Computed values

Task: estimate the PBEsol+DMFT result for CrMo2TaO6 (R3).
Answer: largest local d moment surviving at long times in the paramagnet 2.582 Bohr magnetons and largest instantaneous d-shell magnetic moment 2.832 Bohr magnetons

Q: What does PBEsol+DMFT give for Au2Ni2SnSb (I4mm)?
A: The largest local d moment surviving at long times in the paramagnet is 0.122 Bohr magnetons, the largest instantaneous d-shell magnetic moment is 0.965 Bohr magnetons and the ratio of the quasiparticle effective mass to the band mass is 1.355.

Q: What does PBEsol+DMFT give for MoZr2CN (C2)?
A: The largest local d moment surviving at long times in the paramagnet is 0.085 Bohr magnetons, the largest instantaneous d-shell magnetic moment is 1.743 Bohr magnetons and the ratio of the quasiparticle effective mass to the band mass is 1.043.

Task: estimate the PBEsol+DMFT result for VRuHfN3 (Imm2).
Answer: largest local d moment surviving at long times in the paramagnet 0.278 Bohr magnetons, largest instantaneous d-shell magnetic moment 1.687 Bohr magnetons and ratio of the quasiparticle effective mass to the band mass 1.312

Task: estimate the PBEsol+DMFT result for TiHf2N2 (R3m).
Answer: largest local d moment surviving at long times in the paramagnet 0.086 Bohr magnetons, largest instantaneous d-shell magnetic moment 1.430 Bohr magnetons and ratio of the quasiparticle effective mass to the band mass 1.051

Q: What does PBEsol+DMFT give for Mn2CaP2 (P-3m1)?
A: The largest local d moment surviving at long times in the paramagnet is 2.935 Bohr magnetons and the largest instantaneous d-shell magnetic moment is 3.249 Bohr magnetons.

Q: What does PBEsol+DMFT give for TaV2MoS6 (R3) (at 5 GPa)?
A: The largest local d moment surviving at long times in the paramagnet is 1.076 Bohr magnetons, the largest instantaneous d-shell magnetic moment is 2.116 Bohr magnetons and the ratio of the quasiparticle effective mass to the band mass is 2.041.

Task: estimate the PBEsol+DMFT result for VWTiC3 (P3m1).
Answer: largest local d moment surviving at long times in the paramagnet 0.191 Bohr magnetons, largest instantaneous d-shell magnetic moment 1.747 Bohr magnetons and ratio of the quasiparticle effective mass to the band mass 1.127